Within SCAN, TaMo₂N₃ (space group Pmm2) is found to have a density of electronic states g(E) within roughly 0.4 eV on either side of the Fermi level of 0.407 states/eV per atom. Within DFT-LDA, Ta_Nb in NbWTe₄ (space group P6̄m2) (25% Ta-doped) (remark: doubtful: the cells may differ in a second way, such as a distortion that only some of them made, so their differences needn't come from the stated change) is found to have a density of electronic states g(E) within roughly 0.4 eV on either side of the Fermi level of 0.458 states/eV per atom. Within DFT (PBE), W substituting for Hf in HfTiN2 (space group C2/m) (25% W) is found to have a density of electronic states g(E) within roughly 0.4 eV on either side of the Fermi level of 0.369 states/eV per atom. As_Ge (next to 3 Hf and 1 Sn) in SnHfGe₂ (space group R3m) (25% As-doped) was studied in DFT (PBE), where its density of electronic states g(E) within roughly 0.4 eV on either side of the Fermi level equals 0.407 states/eV per atom. Within rSCAN, HfZrN2 (space group P-6m2) is found to have a density of electronic states g(E) within roughly 0.4 eV on either side of the Fermi level of 0.240 states/eV per atom. A neutral Ta vacancy in HfTaNbC3 (space group P3m1) (24-atom cell) was studied in DFT (PBE), where its density of electronic states g(E) within roughly 0.4 eV on either side of the Fermi level equals 0.283 states/eV per atom. Nb_Ta in Ba₂TaSnO₆ (space group P4/mmm) (1/4 substitution) was studied in DFT (PBE), where its density of electronic states g(E) within roughly 0.4 eV on either side of the Fermi level equals 0.118 states/eV per atom. Ta_Nb (site 2 of 3) in WNb₃ (space group Pmmm) (-0.8% biaxial strain in the (100) plane (cubic {110}), 1 in 24 substituted) was studied in WC, where its density of electronic states g(E) within roughly 0.4 eV on either side of the Fermi level equals 0.974 states/eV per atom. Within DFT (PBEsol), Au_Ag (site 3 of 5) in Ag₅CuSn₂ (space group Pm) (20% Au-doped) is found to have a density of electronic states g(E) within roughly 0.4 eV on either side of the Fermi level of 0.262 states/eV per atom. CuAgCd (space group Cmcm) was studied in r2SCAN meta-GGA, where its density of electronic states g(E) within roughly 0.4 eV on either side of the Fermi level equals 0.331 states/eV per atom. AgAl₆ (space group C2/m) was studied in LDA (VWN), where its density of electronic states g(E) within roughly 0.4 eV on either side of the Fermi level equals 0.381 states/eV per atom. Within DFT (PBEsol), HfZrTi3MoN6 (space group Cm) is found to have a density of electronic states g(E) within roughly 0.4 eV on either side of the Fermi level of 0.411 states/eV per atom and an alloy formation enthalpy from the Cm parent compounds Hf₂Ti₃MoN₆ and Zr₂Ti₃MoN₆ of -0.573 meV/atom. Hf₅ZrN₆ (space group P2/m) was studied in DFT (PBEsol), where its density of electronic states g(E) within roughly 0.4 eV on either side of the Fermi level equals 0.293 states/eV per atom. Within rev-vdW-DF2, WMoTe₄ (space group Pmn2₁) is found to have a density of electronic states g(E) within roughly 0.4 eV on either side of the Fermi level of 0.319 states/eV per atom. HfNbO₄ (space group Pmmn) was studied in r2SCAN+SOC (remark: doubtful), where its density of electronic states g(E) within roughly 0.4 eV on either side of the Fermi level equals 0.509 states/eV per atom. Nb_V in MoPt2-type VNi₂ (11.1% Nb-doped, under -0.5% (100) epitaxial strain) was studied in DFT (PBEsol), where its density of electronic states g(E) within roughly 0.4 eV on either side of the Fermi level equals 0.848 states/eV per atom. Within SCAN, neutral Si_Ni in CoNi₃Si₈ (space group Pm3̄m) (24 atoms per supercell) is found to have a density of electronic states g(E) within roughly 0.4 eV on either side of the Fermi level of 0.261 states/eV per atom. Within WC, Mg₂Cu₃Ag (space group R3̄m) is found to have a density of electronic states g(E) within roughly 0.4 eV on either side of the Fermi level of 0.393 states/eV per atom. P_Se in GeSe₂ (space group P3̄m1) (5.56% P-doped) was studied in rev-vdW-DF2, where its density of electronic states g(E) within roughly 0.4 eV on either side of the Fermi level equals 0.408 states/eV per atom. Si_Ga in GaAlNAs (space group Pmm2) (25% Si-doped) was studied in DFT (PBE), where its density of electronic states g(E) within roughly 0.4 eV on either side of the Fermi level equals 0.146 states/eV per atom. Within DFT (PBE), LuYIr₆B₄ (space group P6/mmm) is found to have a density of electronic states g(E) within roughly 0.4 eV on either side of the Fermi level of 0.355 states/eV per atom. NbB2 (space group Cmmm) was studied in rev-vdW-DF2, where its density of electronic states g(E) within roughly 0.4 eV on either side of the Fermi level equals 0.326 states/eV per atom. As substituting for Se in a sheet of NbSe2 (under -0.75% of biaxial strain in its plane, 12.5% As) was studied in DFT (PBEsol), where its density of electronic states g(E) within roughly 0.4 eV on either side of the Fermi level equals 0.781 states/eV per atom. Within revPBE, CuAu₇ (space group Fm3̄m) is found to have a density of electronic states g(E) within roughly 0.4 eV on either side of the Fermi level of 0.300 states/eV per atom.